DFT results

crystal & space group & functional & interband imaginary permittivity ε″ at 0.5 eV & interband imaginary permittivity ε″ at 0.75 eV & interband imaginary permittivity ε″ at 1 eV & interband imaginary permittivity ε″ at 1.25 eV & interband imaginary permittivity ε″ at 1.5 eV & interband imaginary permittivity ε″ at 2 eV \\
\hline
La5Mg3 & P4/mmm, no. 123 & r2SCAN & 65 & 46 & 36 & 30 & 26 & 20 \\